{"formula": "wurtzite AlP", "sg": "P63mc", "case": "(11-20) surface, 5.8 Å film", "xc": "LDA", "EA [eV]": 4.51}
{"formula": "gallium nitride", "case": "thin (10-10)-oriented layer, thickness ~8 Å, B replacing the outermost Ga atoms", "xc": "PBE0@PBE", "EA [eV]": 3.12}
{"formula": "aluminum antimonide", "case": "thin (110)-oriented layer, thickness ~9 Å, P replacing the outermost Sb atoms", "xc": "SCAN", "EA [eV]": 4.24}
{"formula": "AlBNP", "sg": "P3m1", "case": "(11-20) surface, 9.5 Å film", "xc": "PBE", "EA [eV]": 3.44}
{"formula": "1T-HfS2", "sg": "P-3m1", "case": "sheet, 4 layers", "xc": "LDA", "EA [eV]": 5.54}
{"formula": "alpha-cristobalite SiO2", "sg": "P43212", "case": "(001) surface, 15.5 Å film", "lab value": "SiO2 (amorphous): electron affinity = 0.9 eV (298 K)", "xc": "PBE+D3", "EA [eV]": 3.96}
{"formula": "germanium telluride", "case": "thin (11-20)-oriented layer, ca. 10 Å thick", "xc": "PBE0@PBE", "EA [eV]": 3.74}
{"formula": "gallium aluminum oxide GaAlO3", "sg": "R-3, No. 148", "case": "(0001) face, 17.7 Å thick", "xc": "HSE06@PBE", "EA [eV]": 2.33}
{"formula": "GST(010) surface", "sg": "Cm, No. 8", "case": "6.0 Å thick", "xc": "PBEsol", "EA [eV]": 3.94}
{"formula": "lithium aluminate(001) surface", "sg": "P41212, No. 92", "case": "6.3 Å thick", "xc": "PBE", "EA [eV]": 2.49}
{"formula": "Bi3SbS3Te3", "sg": "Pm", "case": "sheet, 1 layer", "xc": "HSE06@PBE", "remark": "doubtful", "EA [eV]": 4.57}
{"formula": "β-tin nitride(0001) surface", "case": "8.6 Å thick", "xc": "r2SCAN", "EA [eV]": 5.61}
{"formula": "ferroelectric sodium nitrite(100) surface", "case": "7.1 Å thick", "xc": "PBEsol", "EA [eV]": 3.23}
{"formula": "TaVO5", "sg": "P21/m", "case": "(010) surface, 9.3 Å film", "xc": "HSE06", "EA [eV]": 4.79}
{"formula": "Na2HCl(11-20) surface", "sg": "R-3m, No. 166", "case": "3.7 Å thick", "xc": "PBE", "EA [eV]": 1.40}
{"formula": "zirconium disulfide", "sg": "P63/mmc, No. 194", "case": "2D sheet, 1 layer thick", "xc": "PBE+D3(BJ)", "EA [eV]": 5.88}